First-principles data

According to optB88-vdW, ordered K2LiAs0.5P0.5 in Amm2 has a theoretical energy gap of 0.8 eV.

According to HSE06@PBE, an ultrathin sheet of antimony triiodide (both in-plane lattice constants changed by +0.8%) has a theoretical energy gap of 2.8 eV.

According to LDA, gold dioxide in Fmmm (remark: doubtful: it relaxed to a cell whose proportions differ from the given one's by over 8%) has a mean atomic volume of 14 Å³ per atom.

According to GW (G0W0@PBE), Fe3RuSi4 in R3 (-1% biaxial strain parallel to (0001)) (remark: doubtful: the gap is so narrow that the bands may be crossed or inverted) has a theoretical energy gap of 0.1 eV.